Calculated properties

Calculations on La3Tl3S3TeSe2 (Cm) with r2SCAN meta-GGA yield a volume of 31.9 Å³ per atom. Calculations on the Rh-Co-Ni compound Rh₈CoNi (P2/m) with PET-OMat-S (machine-learned potential) yield a volume of 13.5 Å³ per atom. With r2SCAN meta-GGA, we obtain for Ga3NPAs (P3m1) (at 10 GPa) a volume of 16.5 Å³ per atom. Calculations on the Cs-Cu-Au-Ag compound Cs₄CuAu₂Ag (Pmm2) with MACE-MPA-0 (machine-learned potential) yield a volume of 43.3 Å³ per atom. With r2SCAN meta-GGA, we obtain for ZnHgS2 (Pmn21) (-1.5% biaxial strain in the (001) plane) a volume of 23.5 Å³ per atom. With HSE06 hybrid DFT, we obtain for scandium indium nitride (Sc₂InN₃) (P3̄m1) (under 8 GPa) a volume of 11.3 Å³ per atom. With r2SCAN meta-GGA, we obtain for SrNiH6 (R-3m) a volume of 9.4 Å³ per atom. Calculations on the Zr-Ru-Al compound ZrRuAl₂ (F4̄3m) with DFT-LDA yield a volume of 15.3 Å³ per atom.